TlBi3In7SbS18 (Pm)
functional: HSE06+D3
calculated direct band gap: 0.77 eV
energy above the lowest-energy combination of other phases: 42 meV atom⁻¹

NaTaW3O12 (C2/c)
functional: HSE06
calculated direct band gap: 4.58 eV
crystal density: 5.76 g/cm3
energy above the lowest-energy combination of other phases: 13 meV atom⁻¹

ScAlB2O6 (C2/c)
functional: HSE06
calculated direct band gap: 6.44 eV

Ag2HgGeTeSe3 (Cm)
functional: HSE06
calculated direct band gap: 0.39 eV
calculated band gap in the presence of spin-orbit coupling: 0.33 eV

monoclinic yttrium(III) oxide (C2/m)
functional: HSE06
calculated direct band gap: 5.84 eV
calculated band gap in the presence of spin-orbit coupling: 5.62 eV
crystal density: 5.49 g/cm3
energy above the lowest-energy combination of other phases: 48 meV atom⁻¹
measured: density = 5.43 g/cm³ (monoclinic); Y2O3 (Ia-3): band gap = 5.6 eV (approximate); Y2O3 (cubic, Ia-3): band gap = 5.6 eV

Al2VO5 (Cmcm)
functional: HSE06
calculated direct band gap: 2.71 eV

Ca2BiVO6 (Cmc21)
functional: HSE06
calculated direct band gap: 4.37 eV
crystal density: 4.86 g/cm3
energy above the lowest-energy combination of other phases: -38 meV atom⁻¹

InSbS (P3m1)
functional: r2SCAN+rVV10
calculated direct band gap: 0.10 eV

RbLa4Sb3S2 (R3m)
functional: HSE06
calculated direct band gap: 0.89 eV
calculated band gap in the presence of spin-orbit coupling: 0.00 eV

Ir2SbP3 (P21)
functional: HSE06
calculated direct band gap: 1.63 eV
calculated band gap in the presence of spin-orbit coupling: 1.20 eV

NaFeAs2O7 (P-1)
functional: r2SCAN+U
calculated direct band gap: 3.00 eV

KAs (P212121)
functional: HSE06
calculated direct band gap: 1.33 eV
calculated band gap in the presence of spin-orbit coupling: 1.32 eV

CaSiAs2 (I-42d)
functional: HSE06
calculated direct band gap: 2.08 eV
calculated band gap in the presence of spin-orbit coupling: 1.52 eV

K6Mo2O9 (P-3m1)
functional: HSE06
calculated direct band gap: 2.86 eV

Li6Pb2O7 (P-1)
functional: HSE06
calculated direct band gap: 2.84 eV
calculated band gap in the presence of spin-orbit coupling: 2.82 eV

Hg2HfBr6 (P-1)
functional: HSE06
calculated direct band gap: 3.28 eV
calculated band gap in the presence of spin-orbit coupling: 3.01 eV